Calculated properties

Crystal  Space group  System  Functional  Remark  Result
B-Ta2O5  C2/c  Rh on Ta's site  r²SCAN with HSE06 band edges  such peaks were too low in GaN  peak photon energy emitted if electron capture by the -1 charge state is radiative 1.88 eV
γ-indium monoselenide  R3m  selenium-site boron (B_Se), lattice site of multiplicity 3 and Wyckoff letter a, bonded to 3 In, bond lengths averaging 2.65 Å  r²SCAN+rVV10 with HSE06 band edges  such peaks were too low in GaN  peak photon energy emitted if electron capture by the 0 charge state is radiative 0.50 eV
zinc-blende silicon carbide  -  silicon-site manganese (Mn_Si)  r²SCAN with HSE06 band edges  such peaks were too low in GaN; this method missed its lab check on levels  peak emission energy Eem for hole capture at charge 0 (if radiative) 1.23 eV
tetragonal zirconia  -  zirconium-site palladium (Pd_Zr)  r²SCAN with HSE06 band edges  such peaks were too low in GaN  peak photon energy emitted if electron capture by the 0 charge state is radiative 1.63 eV
monoclinic HfO2  P21/c  interstitial Ti  r²SCAN with HSE06 band edges  a lower state may be missing; an unsure finite-size correction; such peaks were too low in GaN  peak emission energy Eem for hole capture at charge +2 (if radiative) 2.27 eV
zinc telluride  -  zinc-site tungsten (W_Zn)  r²SCAN+rVV10 with HSE06 band edges  such peaks were too low in GaN  peak photon energy emitted if electron capture by the +2 charge state is radiative 1.46 eV
tetragonal ordered Ge₀.₂₅Si₀.₇₅  P4̄m2  germanium-site iron (Fe_Ge), alloy with an ordered atomic arrangement  r²SCAN with HSE06 band edges  such peaks were too low in GaN; this method missed its lab check on levels  peak emission energy Eem for hole capture at charge -1 (if radiative) 0.55 eV
β-Si3N4  P63/m  Nb on Si's site  r²SCAN with HSE06 band edges  such peaks were too low in GaN; this method missed its lab check on levels  peak photon energy emitted if electron capture by the +1 charge state is radiative 2.38 eV
zinc-blende boron phosphide  F4̄3m  boron-site magnesium (Mg_B)  r²SCAN with HSE06 band edges  such peaks were too low in GaN; this method missed its lab check on levels  peak photon energy emitted if electron capture by the 0 charge state is radiative 1.07 eV
h-boron nitride  P6₃/mmc  boron-site cobalt (Co_B)  r²SCAN+rVV10 with HSE06 band edges  such peaks were too low in GaN; this method missed its lab check on levels  peak emission energy Eem for hole capture at charge -1 (if radiative) 2.48 eV
Dy2O3  Ia-3  Si on O's site  r²SCAN with HSE06 band edges  an unsure finite-size correction; such peaks were too low in GaN  peak emission energy Eem for hole capture at charge +3 (if radiative) 2.32 eV
ZnInGaO4  R3m  Co on Zn's site  r²SCAN with HSE06 band edges  such peaks were too low in GaN; this method missed its lab check on levels  peak emission energy Eem for hole capture at charge 0 (if radiative) 1.22 eV